{"compound": "orthorhombic ordered InTe0.5Se0.5", "space_group": "No. 31", "system": "neutral antisite Se on the Te sublattice (SeTe) (site 1 of 2), 32-atom supercell, elemental reference states", "method": "r²SCAN+D3(BJ)", "formation enthalpy [eV]": -0.39}